Computed values

formula; symmetry; system; functional; remark; eQV_zz/h of the ⁹³Nb nucleus [MHz]
monoclinic HfO2; P21/c; Nb on Hf's site next to interstitial F, charge -1, spin 1/2, about C1 symmetry, nucleus: Nb with 7 O at 2.02 to 2.35 Å and 1 F at 2.50 Å, part of the defect and with the most spin; r²SCAN on HSE06 geometries; not checked against measurements; 77.2
monoclinic zirconium dioxide; -; hafnium–niobium defect pair (Hf_Zr–Nb_Zr), charge -1, spin 1, about C1 symmetry, nucleus: Nb with 7 O at 2.11 to 2.28 Å, part of the defect and with the most spin; r²SCAN on HSE06 geometries; "not checked against measurements; the sign means little, as η is near 1"; 38.9